Simulation summary

## trigonal Al3Pd2 (P-3m1, trigonal), Pd excess of 0.2 at.%
PBEsol + transition-state theory with r2SCAN vibrations results
remark: the same calculation in r2SCAN missed its lab check on diffusion in compounds; a lower path may exist
local Arrhenius slope −kB ∂ln D/∂(1/T) at 300 °C for net-transport, non-tracer D of Al within the basal plane: 1.65 eV
common logarithm of the basal-plane net-transport diffusivity (not the tracer value) of aluminum in cm²/s at 100 °C: -21.1
common logarithm of the basal-plane net-transport diffusivity (not the tracer value) of aluminum in cm²/s at 300 °C: -13.3
common logarithm of the basal-plane net-transport diffusivity (not the tracer value) of aluminum in cm²/s at 400 °C: -11.2

## orthorhombic TiAl2 (Cmmm, orthorhombic), stoichiometric compound, cell setting with a < b
RPBE + transition-state theory with r2SCAN vibrations results
remark: the same calculation in r2SCAN missed its lab check on diffusion in compounds; a lower path may exist
local Arrhenius slope −kB ∂ln D/∂(1/T) at 300 °C for net-transport, non-tracer D of Al along c: 2.57 eV
log10 of the mass-transport (non-tracer) diffusion coefficient of Al along the c axis in cm²/s at 100 °C: -36.2
log10 of the mass-transport (non-tracer) diffusion coefficient of Al along the c axis in cm²/s at 300 °C: -24.1
log10 of the mass-transport (non-tracer) diffusion coefficient of Al along the c axis in cm²/s at 400 °C: -20.7

## monoclinic Mo3Al8 (C2/m, monoclinic), Mo-rich by 0.2 at.%, β = 101°
PBEsol + transition-state theory with r2SCAN vibrations results
remark: the same calculation in r2SCAN missed its lab check on diffusion in compounds; a lower path may exist
local Arrhenius slope −kB ∂ln D/∂(1/T) at 300 °C for net-transport, non-tracer D of Al along c: 2.68 eV
log10 of the mass-transport (non-tracer) diffusion coefficient of Al along the c axis in cm²/s at 100 °C: -39.3
log10 of the mass-transport (non-tracer) diffusion coefficient of Al along the c axis in cm²/s at 300 °C: -26.7
log10 of the mass-transport (non-tracer) diffusion coefficient of Al along the c axis in cm²/s at 400 °C: -23.2

## monoclinic AlCu (C2/m, monoclinic), stoichiometric compound, cell setting with β = 125°
r2SCAN + transition-state theory with r2SCAN vibrations results
remark: this method missed its lab check on diffusion in compounds; leaves out a mechanism that could be faster; a lower path may exist
diffusion activation energy Q of Al along [100] for net transport, not tracer diffusion, at 300 °C: 1.99 eV
log₁₀(Da / cm² s⁻¹) for net Al transport at 100 °C (non-tracer): -27.4
log₁₀(Da / cm² s⁻¹) for net Al transport at 300 °C (non-tracer): -18.1
log₁₀(Da / cm² s⁻¹) for net Al transport at 400 °C (non-tracer): -15.5
frequency factor D0 for net Al transport along a (not the tracer value): 0.2 cm²/s
activation volume for net-transport (non-tracer) diffusion of Al along the a axis: 0.94 atomic volumes